Computed values

step ZrF4* + AlH3* → AlH3F* + ZrF3* on ZrAl3(110) (D0_23 structure, Al-terminated) by optB88-vdW//rev-vdW-DF2 (remark: the same calculation in rev-vdW-DF2 missed its lab check) -> activation barrier from the separately adsorbed reactants 1.31 eV
reaction Mo(N(CH3)2)4* + O* → Mo(CH3NCH2)(N(CH3)2)3* + OH* on Mo(321) precovered with 10.8 O per nm², simulation cell of 1.67 nm² in the surface plane by r2SCAN+rVV10//rev-vdW-DF2 (remark: the same calculation in rev-vdW-DF2 missed its lab check on clean surfaces' barriers; the layer rearranges into a higher form than its reference, and a lower one may exist) -> activation barrier from the separately adsorbed reactants 1.28 eV
reaction Ir(hfac)(CO)2* + O* → Ir(CF3C(O)CC(CF3)O)(CO)2* + OH* on Ir(211) precovered with 5.5 O per nm², 1.82 nm² cell, hfac: hexafluoroacetylacetonate by rev-vdW-DF2 (remark: this method missed its lab check on clean surfaces' barriers; the layer rearranges into a higher form than its reference, and a lower one may exist; the search may have missed a lower arrangement of the layer) -> activation barrier from the separately adsorbed reactants 0.92 eV
elementary step Si3H8* + F* → SiH3SiH2SiH2* + HF* on Si/Ti-terminated Ti5Si3(0001) by RPBE//rev-vdW-DF2 (remark: the program warned about an electronic state; a much lower path may exist; only an estimate, as no saddle converged) -> activation barrier from the separately adsorbed reactants 2.37 eV
reaction Ru(cymene)(chd)* + O* → Ru(chd)* + cyclo[C(CH(CH3)2)CHCHC(CH3)(O)CHCH]* on Ru(10-15) precovered with 5.9 O per nm², 1.69 nm² cell, chd: 1,3-cyclohexadiene, cymene: p-cymene by r2SCAN+rVV10//rev-vdW-DF2 (remark: the same calculation in rev-vdW-DF2 missed its lab check on clean surfaces' barriers; the layer rearranges into a higher form than its reference, and a lower one may exist; an adsorbate's ring lies on the surface, and has nearly left its metal; an adsorbed state may be short-lived; it may split as it lands; the search may have missed a lower arrangement of the layer; an earlier saddle may be higher) -> activation barrier from the separately adsorbed reactants 2.23 eV
the reaction MoF5* + Si* → MoF4* + SiF* on Si-terminated Mo3Si(110) precovered with 8.9 Si per nm², 1.35 nm² cell by r2SCAN+rVV10//rev-vdW-DF2 (remark: the same calculation in rev-vdW-DF2 missed its lab check on clean surfaces' barriers; only an estimate, as no saddle converged) -> activation barrier from the separately adsorbed reactants 0.70 eV
reaction Ta(N(CH3)2)4(NH)* + H* → Ta(N(CH3)2)3(NH)* + HN(CH3)2* on N-terminated ε-TaN(10-11) by optB88-vdW//rev-vdW-DF2 (remark: the same calculation in rev-vdW-DF2 missed its lab check) -> activation barrier from the separately adsorbed reactants 2.27 eV
the reaction AlH2* + CuCl* → AlH2Cl* + Cu* on Al/Cu-terminated η2-CuAl(001) (axes b < c < a) by optB88-vdW//rev-vdW-DF2 (remark: the same calculation in rev-vdW-DF2 missed its lab check; the saddle is only one stage's, and another may be higher; DFT didn't follow the whole path) -> activation barrier from the separately adsorbed reactants 0.40 eV